Computed values

Task: estimate the r²SCAN+rVV10 result for the neutral selenium self-interstitial in Mo<sub>3</sub>NbSe<sub>6</sub>Te<sub>2</sub> (P3m1) (36-atom cell, chemical potentials of the pure elements).
Answer: formation energy 1.3 eV

Task: estimate the r²SCAN+SOC result for Hf2Zn2Ga (Cmmm).
Answer: density of states within about 0.2 eV of the Fermi level 0.410 states/eV per atom

Task: estimate the DFT-r2SCAN result for Zr6C2N3O (C2/m).
Answer: mean distance from C to its 6 nearest neighbours 2.287 Å and mean distance from N to its 6 nearest neighbours 2.313 Å

Q: What does r²SCAN+SOC give for Cd substituting for Ca in Ca2Pd6As3 (P31m) (1 in 6) (remark: doubtful: it includes the strain energy of another functional's geometry)?
A: The substitution energy is 2.7 eV.

Task: estimate the B3LYP result for the neutral oxygen self-interstitial in O<sub>6</sub>RuScSr<sub>2</sub> (C2/m) (30 atoms per supercell) (remark: not the ground state).
Answer: theoretical widest gap near the Fermi level 2.098 eV, theoretical gap between filled and empty levels 2.098 eV, net spin moment of the cell 9 μB and largest spin moment on one atom 1.773 μB

Q: What does DFT-HSE06 give for a neutral vacant tin site in Pb<sub>3</sub>S<sub>4</sub>Sn (R-3m) (32-atom cell, chemical potentials of the pure elements) (remark: doubtful: it includes the strain energy of another functional's geometry)?
A: The formation energy is 1.9 eV.

Task: estimate the vdW-DF-cx result for a neutral vacant platinum site (next to 2 Al and 10 Pt) in AlPt<sub>7</sub> (Fm-3m) (32-atom supercell, Al-rich conditions) (remark: doubtful: it includes the strain energy of another functional's geometry).
Answer: formation energy 1.1 eV

Q: What does DFT-PBEsol give for AlO<sub>6</sub>Sc<sub>2</sub>V (R3)?
A: The theoretical widest gap near the Fermi level is 2.583 eV and the theoretical gap between filled and empty levels is 0.000 eV.

Task: estimate the DFT-PBEsol result for Ag<sub>5</sub>SeTe<sub>2</sub> (C2/c).
Answer: formation energy 0.0 eV per atom

Q: What does DFT-PBEsol give for a neutral nitrogen interstitial defect in Cu<sub>3</sub>Ge (P6<sub>3</sub>/mmc) (24 atoms per supercell)?
A: The density of states within about 0.4 eV of the Fermi level is 0.291 states/eV per atom.

Q: What does EAM (force field) give for CoCu<sub>8</sub> (I4/mmm)?
A: The shear modulus (Hill average) is 50.91 GPa, the Young's modulus (Hill average) is 135.6 GPa, the elastic constant C11 is 222.6 GPa, the elastic constant C12 is 63.11 GPa, the elastic constant C13 is 116.8 GPa and the elastic constant C33 is 169.0 GPa.

Task: estimate the DFT-PBEsol result for AlB<sub>2</sub>BiO<sub>6</sub> (C2).
Answer: mean electron effective mass 0.85 electron masses